crystal	space group	case	method	remark	substitution energy E_sub [eV]
Co₄NbTi	F-43m, No. 216	Au-for-Co substitution, 1/16 substitution	LDA	-	1.1
H₂O₄SiZn	Pm, No. 6	Sb-for-Si substitution, 1/4 substitution	PBEsol	-	4.9
NbMoS2Se2	P-6m2	Bi substituting for Mo, 1 in 4	LDA	doubtful: it includes the strain energy of another functional's geometry	5.0
H-BLaO₃	-	N-for-O substitution (site 1 of 2), 1/18 substitution	PBE	-	5.2
CoWP	Pnma	Zn substituting for Co, 1 in 8	RPBE	doubtful: it includes the strain energy of another functional's geometry	2.7
Ba2PdO3	Immm	P substituting for O (next to 1 Pd), 1 in 15	SevenNet-l3i5 (machine-learned potential)	-	4.1
orthorhombic Ca₂Si	Pnma, No. 62	Co-for-Ca substitution (4-fold site), 1/16 substitution	MACE-MPA-0 (machine-learned potential)	-	1.6
Al₇Cu	C2/m, No. 12	In-for-Al substitution (site 1 of 4), 1/21 substitution	PET-MAD-S 1.6 (machine-learned potential)	-	0.8